Computed values

monoclinic BaLa$_{2}$IrO$_{6}$(O$_{2}$) [No. 10], at 300 K / DFT-r2SCAN / median heat-carrier MFP 14 nm / median heat-carrier speed 2.4 km/s / median τ$_{ph}$ (heat carriers) 5.8 ps
hexagonal BaGeSi$_{3}$O$_{9}$ [No. 188], at 300 K / DFT-r2SCAN / phonon thermal conductivity in the a direction inside one 100 nm grain 2.3 W/(m·K) / intragrain lattice thermal conductivity along b for a grain size of 100 nm 2.3 W/(m·K) / c-axis lattice thermal conductivity of a single 100 nm grain 5.4 W/(m·K)